Ca2Zn3CdGa2Al2 (No. 5) by r²SCAN+D3(BJ)-ATM (remark: doubtful: it includes the strain energy of another functional's geometry) -> energy of mixing from CaZn2GaAl and CaCd2GaAl in the Imm2 structure 13.29 meV/atom